Within r²SCAN, MnRu₂Zr₃ in P4/mmm, #123 is found to have a states at the Fermi level of 0.49 per eV per atom. Within r²SCAN, SbV₅ in Cmmm, #65 is found to have a states at the Fermi level of 0.73 per eV per atom. Within r²SCAN, CaIrP₂Ru in P3₂21, #154 is found to have a states at the Fermi level of 0.32 per eV per atom. Mn₃TiV₂ in P4/mmm, #123 was studied in r²SCAN, where its states at the Fermi level equals 0.52 per eV per atom. AuBiC₂Ti₄ in P6̄m2, #187 was studied in r²SCAN, where its states at the Fermi level equals 0.60 per eV per atom. Within r²SCAN, Ag₂Ba₄O in P2₁/m, #11 is found to have a states at the Fermi level of 0.50 per eV per atom. Within r²SCAN, Ge₂SbTi₆ in P6̄2m, #189 is found to have a states at the Fermi level of 0.45 per eV per atom. Cu₁₅Pd₂Sr₂ in R3̄m, #166 was studied in r²SCAN, where its states at the Fermi level equals 0.31 per eV per atom. Within r2SCAN+U+rVV10, NaPb2MnCl8 in P2/m is found to have a states at the Fermi level of 0.20 per eV per atom. Within r²SCAN, Mg₃NbPd₄ in P4/mmm, #123 is found to have a states at the Fermi level of 0.40 per eV per atom. Within r2SCAN+U, FeO₆Sb₂ in P4₂/mnm, #136 is found to have a states at the Fermi level of 0.019 per eV per atom. Within r²SCAN, SSc₈Si₃Te₄ in R3̄m, #166 is found to have a states at the Fermi level of 0.33 per eV per atom. Within r²SCAN, Ce₂Mg₁₇Ru₄ in I4̄2m, #121 is found to have a states at the Fermi level of 0.44 per eV per atom. Within r²SCAN, YNiRhIn in F-43m is found to have a states at the Fermi level of 0.82 per eV per atom. CuRuY₃ in Pmmn, #59 was studied in r²SCAN, where its states at the Fermi level equals 0.89 per eV per atom. Within r2SCAN+rVV10, AsCaIn₂ in Amm2, #38 is found to have a states at the Fermi level of 0.35 per eV per atom. Sc2Zr in C2/m was studied in r²SCAN, where its states at the Fermi level equals 0.81 per eV per atom. Within r²SCAN, YAg2GeSe4 in Cm is found to have a states at the Fermi level of 0.31 per eV per atom. Within r²SCAN, RuSb in Pnma, #62 is found to have a states at the Fermi level of 0.94 per eV per atom. C₇Mn₂Y₅ in Cmmm, #65 was studied in r²SCAN, where its states at the Fermi level equals 0.15 per eV per atom. Within r²SCAN, PdY₆Zn in I4/mmm, #139 is found to have a states at the Fermi level of 0.98 per eV per atom. AsMnZr in I4/mmm, #139 was studied in r²SCAN, where its states at the Fermi level equals 0.43 per eV per atom. Within r²SCAN, Au₃InY₄ in P4/mmm, #123 is found to have a states at the Fermi level of 0.56 per eV per atom. Y4CoZn in C2/c was studied in r²SCAN, where its states at the Fermi level equals 0.72 per eV per atom.